First-principles data

Crystal & Method & Si-I separation at the saddle point for the dissociating bond [angstrom] & Magnitude of the TS imaginary frequency with the slab atoms held fixed [1/cm] & net charge on the adsorbate at the saddle point (Bader partitioning) [e] & E$_{ZPE}$(TS) − E$_{ZPE}$(IS) [eV] \\
\hline
dissociation of adsorbed SiI$_3$OH into SiI$_2$OH* and I* on Si-terminated t-MoSi$_2$(112) (tetragonal) & rev-vdW-DF2 & 2.85 & 34 & -0.34 & -0.03 \\